DFT results

According to DFT-r2SCAN, InLiO$_8$Rh$_4$ (F$\bar{4}$3m) has an averaged Li self-IFC of 44 N/m, an averaged In self-IFC of 253 N/m, an averaged Rh self-IFC of 508 N/m and an averaged O self-IFC of 234 N/m.